First-principles data

[DFT-r2SCAN] an O vacancy near the interface of SiO2 on the polar faces of 4H-SiC (model 3), 0.6 Å into the amorphous SiO2 from interface 2, the C face, (000-1), of 4H-SiC against SiO2, total charge 0, reaction: Si-C + H2 → Si-H + H-C (remark: one path at one site in one model; may include a change elsewhere in the stack; not checked against measurements): activation energy of the forward reaction = 2.75 eV, barrier height for the reverse reaction = 2.26 eV, energy difference between final and initial states, E_f − Ei = 0.49 eV